Simulation summary

ordered Zr₀.₂₅Ti₀.₇₅Si₂ [C222] ([100] axis strained uniaxially by -1%) was studied in PET-OMat-S (machine-learned potential), where its elastic strain energy equals 1.118 meV per atom and its σ (uniaxial, tension positive) equals -2.452 GPa. Within SevenNet-l3i5 (machine-learned potential), La2LuAlO6 [R-3] is found to have a shear modulus (VRH average) of 61.19 GPa, a Hill Young's modulus E_H of 162.7 GPa, an elastic constant C11 of 271.0 GPa, an elastic constant C12 of 125.8 GPa, an elastic constant C13 of 97.83 GPa and an elastic constant C33 of 250.8 GPa. RbPbI2Br [P4/mmm] was studied in LDA, where its electron band mass equals 0.14 m_0. AlNbCSi [R3m] was studied in SevenNet-l3i5 (machine-learned potential) (remark: doubtful: it relaxed to a cell whose proportions differ from the given one's by over 8%; without LO-TO splitting), where its highest optical phonon frequency at Γ equals 596 1/cm. Within HSE06, HfZr₂SiO₈ [C222] is found to have a calculated E_g of 5.02 eV. Within PET-OMAD-S (machine-learned potential), LiSiNO [Pca2₁] ([010] axis strained uniaxially by -2.4%) is found to have a volume of 9.7 Å³/atom. Within PBE+D3, Pb₂In₂O₅ [Ima2] is found to have a volume of 16.9 Å³/atom. Within PBE, an atomically thin sheet of LiAlI₄ (lithium tetraiodoaluminate) is found to have a mean nearest-neighbor separation of 2.794 Å, a thickness excluding van der Waals radii of 3.271 Å, a lattice constant a of 4.109 Å, a lattice constant b of 7.196 Å and an average distance from the I site to its 3 nearest neighbors of 2.879 Å.